First-principles data

## tungsten(IV) selenide, 2D sheet, on the lattice of WS2
DFT-r2SCAN results
ionization potential: 5.18 eV

## Hf$_2$TaTiN$_4$ (Cmmm)
DFT-PBE results
volume: 11.0 Å³ per atom